Q: What does optB88-vdW give for TiV2Mn3 [P4/mmm, tetragonal] (remark: doubtful)?
A: The density of states within about 0.2 eV of the Fermi energy is 0.507 states/eV per atom, the degree of spin polarisation around EF is -44.06 % and the maximum site-projected spin moment is 0.934 Bohr magnetons.